crystal  case  functional  remark  core-level In 3d binding-energy shift (relative to its element's mean in the defect-free film) [eV]
a-InGaZnO4 at a low density of 5.24 g/cm³  In atom (with a share of the trapped electrons; neighbours O at 2.16, 2.19, 2.29 and 2.33 Å; nearest metal Ga at 2.70 Å; 4.15 Å from the defect) at interstitial H (charge -1; as a hydroxyl; nearest metals In at 2.4 Å, In at 2.5 Å, Zn at 2.6 Å, Zn at 2.8 Å and Ga at 3.1 Å)  HSE06 ΔSCF on r2SCAN geometries  not checked against measurements; a learned potential made the glass; metals trap two of the electrons, and in HSE06 such forms are almost never as stable as charge +1; includes a lasting rearrangement of the glass; without the cell's charged background, about 0.2 eV higher per unit of positive charge  -0.50